crystal, space group, method, result
intermetallic Au₂CuAg₃In₈, P1, DFT-r2SCAN, average distance from Cu to its 10 nearest neighbors 2.832 Å
intermetallic Co₃CuAu₄In₄, P2/m, DFT-r2SCAN, average distance from Cu to its 10 nearest neighbors 2.702 Å; average distance from Co to its 10 nearest neighbors 2.682 Å
Au6MgCu7, Amm2, DFT-r2SCAN, average distance from Cu to its 10 nearest neighbors 2.671 Å